Simulation summary

Compound, System, Theory, Deformation energy of the sheet [eV]
Hf/1H-WSe2 free-standing monolayer with a four-Se vacancy cluster made of two adjacent empty columns (one Hf atom), at the transition state for passing through, r²SCAN+rVV10, 4.21